Computed values

- Ta3Se4S2, sheet: DFT (PBEsol) (remark: doubtful: the cell and its end members may not have kept one structure) ΔE_mix vs. isostructural 2D TaS2 and 2D TaSe2 -1.213 meV atom⁻¹
- S5 Se1 Ta3, isolated sheet: DFT (PBE) (remark: doubtful: the cell and its end members may not have kept one structure) ΔE_mix vs. isostructural 2D TaS2 and 2D TaSe2 -1.310 meV atom⁻¹
- S1 Se5 Ta3, isolated sheet: DFT (PBE) (remark: doubtful: it includes the strain energy of another functional's geometry) ΔE_mix vs. isostructural 2D TaS2 and 2D TaSe2 -0.348 meV atom⁻¹